{"compound": "Cu_Al at the Σ7 (321)[-111] STGB in CsCl-type RuAl", "system": "with 3.0 solute atoms per square nanometre", "method": "LAK + Landauer transport", "remark": "the same calculation in r2SCAN missed its lab check on pure metals' clean boundaries; may not be converged", "added area-specific resistance vs. the undoped boundary [fΩ m²]": -0.070, "area-normalized resistance [fΩ m²]": 1.11, "1 − T̄ (T̄ = mean electron transmission probability) [%]": 60.2, "G/A (Landauer) [×10¹⁵ S/m²]": 0.5423}
{"compound": "orthorhombic HfO2", "space_group": "Pca2_1", "system": "pair made of a N-on-O substitution and a F-on-O substitution, charge +1, spin 1/2, on the O site with 3 Hf at a mean 2.10 Å and the O site with 3 Hf at a mean 2.10 Å, about C1 symmetry, nucleus: F with 3 Hf at 2.13 to 2.34 Å, part of the defect, 2.86 Å from the atom with the most spin", "method": "PBEsol on HSE06 geometries", "remark": "the electron may be partly the host's own; in a test radical the isotropic part was over 25% off the all-electron value", "a_iso(¹⁹F) [MHz]": -7.34, "anisotropic ¹⁹F hyperfine constant b (A∥ = a + 2b) [MHz]": 1.68}
{"compound": "gaseous GeH3(hmds)⁻", "system": "doublet, anion of: (bis(trimethylsilyl)amino)germane", "method": "ωB97X-D3(BJ)", "remark": "the ion is at best metastable", "Hirshfeld partial charge on germanium [e]": 0.06, "lowest Hirshfeld charge of any monatomic H ligand on the Ge centre [e]": -0.17, "maximum Hirshfeld charge q of an individual terminal H on the central Ge atom [e]": -0.11, "HPA charge on N(SiMe₃)₂ [e]": -0.67, "Ge Hirshfeld spin population": 0.52, "lowest Hirshfeld spin on a single terminal H at the Ge centre": 0.01}
{"compound": "a-As2Se3", "system": "one NO molecule, bottleneck geometry for a single cell: centre to nearest atom of the empty glass 2.6 Å, shortest guest–glass separation N···As 2.49 Å", "method": "PBE0-D3(BJ) on r²SCAN+rVV10 geometries", "remark": "not checked against measurements; a learned potential made the glass; the search can miss sites where the gas takes an electron or reacts; the gas only turns or shifts at the saddle; the barrier is only a lower bound for its path", "permeation activation energy E_P (maximum along the most favorable pathway through the glass, measured from the free gas) [eV]": 0.56, "overall diffusion barrier along the optimal minimum-energy path (MEP) through the glass, referenced to the lowest-energy site [eV]": 0.77}
{"compound": "wurtzite GaN", "space_group": "P63mc", "system": "Cd on Ga's site next to a vacancy of Ga, net spin 1 μB at charge +1 and 0 μB at charge 0", "method": "HISS", "remark": "the same atoms are lower as another defect; from an extrapolated curve; such barriers missed their lab check, and real ones can be far lower", "classical barrier to hole trapping by the defect in charge state 0, from configuration-coordinate curves [eV]": 0.24}
{"compound": "interstitial F in amorphous In2O3", "system": "mean over sites", "method": "HSE06 + transition-state theory with r²SCAN prefactors", "remark": "a learned potential made the glass; not checked against measurements; a lower hop is often missed; one hop doesn't show how mobile it is", "log10(rate/s⁻¹) of the lowest-barrier F hop to a new site, q = -1, T = 100 °C": -0.4, "log10(rate/s⁻¹) of the lowest-barrier F hop to a new site, q = -1, T = 250 °C": 3.4, "log10(rate/s⁻¹) of the lowest-barrier F hop to a new site, q = -1, T = 400 °C": 5.4}
{"compound": "vacancy of oxygen at the 180-degree domain wall on (010) in polar orthorhombic (Pca21) Hf0.5Zr0.5O2", "system": "with the tetragonal pattern kept and the polar layers in register, cations ordered in planes that alternate along c, at -1% biaxial strain across the polar axis, charge 0, defect at (0.25, 0.75, 0.25) of the non-polar parent's cell, 3-fold O site, one defect per 53 Å² of wall", "method": "PBEsol on r²SCAN+rVV10 geometries", "remark": "not checked against measurements; the wall slides freely from some places; the wall is held partway through a step, so it depends on the defects' spacing", "defect–domain-wall binding energy (positive = attractive) [eV]": 0.109}
{"compound": "ZrSi2", "space_group": "Cmcm", "system": "O trapped at a vacancy of Zr", "method": "RPBE on rescaled r²SCAN geometries", "remark": "not checked against measurements", "log10 of the vacancy-to-host-atom ratio at which half of the oxygen is trapped at 100 °C": -10.4, "log10 of the vacancy-to-host-atom ratio at which half of the oxygen is trapped at 400 °C": -6.1, "log10 of the vacancy-to-host-atom ratio at which half of the oxygen is trapped at 800 °C": -4.1}
{"compound": "cubic O3Y2", "system": "pair made of a Si-on-Y substitution and an Al-on-Y substitution, charge 0, spin 1/2, on the Y site with 6 O at a mean 2.28 Å and the Y site with 6 O at a mean 2.28 Å, about C1 symmetry, nucleus: Si with 4 O at 1.66 to 1.69 Å, part of the defect, 3.81 Å from the atom with the most spin", "method": "r²SCAN on HSE06 geometries", "remark": "this charge is never the stable one; the isotropic part lacks core polarization", "Si-29 contact hyperfine constant [MHz]": -19.2, "²⁹Si anisotropic hyperfine parameter b (with A∥ = a + 2b) [MHz]": -0.70}
{"compound": "β-N4Si3", "space_group": "P6_3/m", "system": "Pd-on-Si substitution, charge 0, spin 1, about C1 symmetry, nucleus: Pd with 4 N at 1.88 to 2.05 Å, part of the defect and with the most spin", "method": "r²SCAN on HSE06 geometries", "remark": "the ground state is unsure", "spin-up minus spin-down electron count in the atom's Voronoi cell [electrons]": 0.817}
{"compound": "monoclinic GaInO4Zn", "space_group": "P2/m", "system": "pair made of a N-on-O substitution and a Li-on-Zn substitution, ordered cation arrangement, at the O site with 2 Ga and 2 Zn nearest neighbours, mean distance 2.03 Å, net magnetization 1 μB in charge state +3 and 2 μB in charge state +2, metastable structure in charge state +3", "method": "HISS + one-dimensional multiphonon theory with HSE06 coupling", "remark": "it has rearranged away from the named sites; one charge is never the lowest (negative U); the repulsion is overstated; such values missed their lab check badly, and real capture can be far faster", "hole capture cross-section σ_p at 300 K via direct multiphonon emission, defect charge q = +2 before capture [cm²]": 1e-24}
{"compound": "tetragonal Mo5Si3", "space_group": "I4/mcm", "system": "W5Si3 prototype, [001] tensile loading, all other stresses zero", "method": "r2SCAN", "small-strain Young's modulus [GPa]": 352}
{"compound": "a-TiSi2O6", "system": "one CH4 molecule, at one cell's bottleneck, in a ring of 4 Ti, 4 Si and 8 O atoms, centred 1.79 Å from the nearest atom of the undisturbed glass, closest contact H to O 2.20 Å, at the transition state", "method": "r²SCAN+rVV10", "remark": "a learned potential made the glass; bonds of the glass change", "ω_harm of the guest (7th highest mode, fixed host) [cm-1]": 1370, "ω_harm of the guest (8th highest mode, fixed host) [cm-1]": 1350, "ω_harm of the guest (9th highest mode, fixed host) [cm-1]": 1320, "ω_harm of the guest (10th highest mode, fixed host) [cm-1]": 500, "ω_harm of the guest (11th highest mode, fixed host) [cm-1]": 460, "ω_harm of the guest (12th highest mode, fixed host) [cm-1]": 340}
{"compound": "cubic CZr", "space_group": "Fm-3m", "system": "Sc diffusing by the vacancy mechanism, substitutional on the Zr site, paired with V_Zr", "method": "optB86b-vdW on r²SCAN geometries", "remark": "not checked against measurements", "E_b(solute–vacancy), with E_b > 0 for attraction [eV]": 0.83}
{"compound": "p(2×2) asymmetric-dimer phase of bare Ge(100)", "system": "band of the rock of CH3 bonded to N (the highest in wavenumber of 4 such; one mode per cell) at the reacting site after the step SiMe3(NMe2) → SiMe3* + NMe2*, cell area 1.3 nm²", "method": "r²SCAN+rVV10", "remark": "not checked against measurements; the product may have lower forms", "absolute IR intensity A per cell (E-field perpendicular to the surface) [km/mol]": 1.7}
{"compound": "Hf-site In near the a-HfO2/a-InGa3Zn2O8 interface", "system": "a-HfO2 side, 0.6 Å from interface 2, site with 6 O nearest neighbors", "method": "r2SCAN", "remark": "one site in one model; includes a wider rearrangement of the stack; involves a charge at which the stack's own anions bond to each other; not converged with the cell's size; the same calculation in HSE06 missed its lab check", "effective correlation energy U for defect charge q = 0 [eV]": -0.74}